Simulation summary

Within EAM (force field), PdAg [P2_1/m] (constrained to the AuAg lattice) is found to have a bulk elastic modulus of 89 GPa.